compound, symmetry, system, functional, result
In2AlP3, P3m1, "+2% biaxial strain in the (11-20) plane, other dimensions held", DFT-PBE, mean nearest-neighbor separation 2.502 angstrom; shortest In nearest-neighbour distance 2.569 angstrom; longest In–neighbour distance in the first coordination sphere 2.631 angstrom
Hf2TiSiO8, I-4m2, +1.2% shear strain between [110] and [001], DFT-PBEsol, mean nearest-neighbor separation 1.779 angstrom; shortest Hf nearest-neighbour distance 2.063 angstrom; longest Hf–neighbour distance in the first coordination sphere 2.336 angstrom
InGa5N6, Cm, "+1% biaxial strain in the (001) plane, other dimensions held", DFT-PBEsol, mean nearest-neighbor separation 1.967 angstrom; shortest N nearest-neighbour distance 1.926 angstrom; longest N–neighbour distance in the first coordination sphere 2.142 angstrom
LaLuSi2O7, C2, +2.25% shear strain between [100] and [010], DFT (r2SCAN), mean nearest-neighbor separation 1.745 angstrom; shortest O nearest-neighbour distance 1.618 angstrom; longest O–neighbour distance in the first coordination sphere 1.665 angstrom
YCd, Pm-3m, on the lattice of YZn, DFT-PBEsol, mean nearest-neighbor separation 3.048 angstrom; average Cd-site bond length (8 nearest neighbors) 3.048 angstrom
ordered Sn0.25Ge0.75O2, Cmmm, "+2.4% uniaxial strain along [010], other dimensions held", DFT-PBEsol, mean nearest-neighbor separation 1.916 angstrom; shortest Ge nearest-neighbour distance 1.882 angstrom; longest Ge–neighbour distance in the first coordination sphere 2.021 angstrom
Pd3Nb2S8, Pbam, on the lattice of Pd3Nb2Se8, DFT-PBE, mean nearest-neighbor separation 2.382 angstrom; d_avg (S site to first-shell neighbours) 2.468 angstrom
Sb2SSeTe, -, "two-dimensional (2D) nanosheet, +4.5% biaxial strain in its plane", DFT-PBE, mean nearest-neighbor separation 2.920 angstrom; distance between the outermost atomic planes 6.562 angstrom; shortest Te nearest-neighbour distance 3.024 angstrom; longest Te–neighbour distance in the first coordination sphere 3.024 angstrom